DFT results

[harmonic transition-state theory on RPBE//rev-vdW-DF2] reaction Ti(N(CH3)2)2Cl2* → Ti(N(CH3)2)Cl2* + N(CH3)2* on Si-terminated C54-TiSi2(111) precovered with 5.1 I per nm², supercell area of 1.36 nm² (remark: the surface itself rearranges; any barrier to entering the layer is left out; only an estimate, as no saddle converged; may be too fast, as any rise to the separated fragments isn't counted): log10 of the reaction probability per collision from the gas (300 °C, if the layer doesn't block it) = -28.2